r2SCAN meta-GGA gives Zr₂V₄Mo₂Si₃Ge (C2, No. 5) (using the Zr₂Ta₄Mo₂Si₃Ge cell parameters) a mean nearest-neighbor separation of 2.597 Å and a mean V-site bond distance (CN = 15) of 3.050 Å. MACE-MPA-0 (machine-learned potential) gives Ga₇P₄As₃ (R3m, No. 160) a lowest optical phonon frequency at Γ (imaginary shown as negative) of 37.94 cm-1. r2SCAN meta-GGA gives In₂Sn₇ (P-31m, No. 162) ((0001) plane strained biaxially by -0.5%) a lattice strain perpendicular to the (0001) planes of 0.312 %. In experiments on Cs2NaScCl6 (Fm-3m), a = 10.488 Å (elpasolite (cubic K2NaAlF6 type), powder X-ray diffraction). HSE06 hybrid DFT gives elpasolite Cs₂NaScCl₆ a lattice constant a of 10.60 Å, a mass density of 3.049 g cm⁻³ and a mean nearest-neighbor separation of 2.776 Å.